a 6-atom Pt cluster on TiN(111), with a full layer of NH in the places of the next N, unreacted with the surface | r²SCAN+rVV10 (remark: this method missed its lab check; a lower flat form between the capping groups may have been missed; a larger cell may hold a lower, longer shape; an idealized termination) | energy of the heaped or upright form less the flat-lying form: -0.60 eV